DFT results

With TASK on r2SCAN geometries, we obtain for Br-doped ZnSe (F-43m, 3.4×10²⁰ cm⁻³, 1.56% of Se sites substituted) (periodic array of neutral dopants, at the undoped r2SCAN lattice, no spin-orbit coupling) (remark: not checked against measurements) a calculated energy gap of the pure host crystal of 2.810 eV.
Calculations on a Ga atom (bonded to 4 O at 1.83 to 1.90 Å) in amorphous In-Ga oxide (In:Ga = 1:5) (defect-free, quenched sample 6) with HSE06 on r2SCAN geometries (remark: such values missed their lab check; a learned potential made the glass) yield a C_Q(⁷¹Ga) of 15.6 MHz.
With ωB97M-V//ωB97X-D3(BJ), we obtain for the gas-phase dissociation Ir(NMe2)⁺ → Ir + NMe2⁺ (rearranged) (remark: not checked against measurements; a ground state's spin is unsure) a dissociation energy D_0 of 1.21 eV.
Calculations on a •N≡Ga3 dangling bond with an added F, near the interface of Al2SiO5 on GaN(0001) (1.2 Å into the GaN from interface 2, the N face, (000-1), of GaN against Al2SiO5) with HSE (remark: one site in one model; shallow levels aren't counted; a lower structure may be missing; the passivant doesn't stay bonded at the defect; the defect moves or rebonds away from this site; the carrier is trapped on other atoms nearby; its depth differs with its charge) yield an equilibrium charge state with E_F = E_VBM of GaN of 1 e and a q(E_F = E_CBM), GaN of -2 e.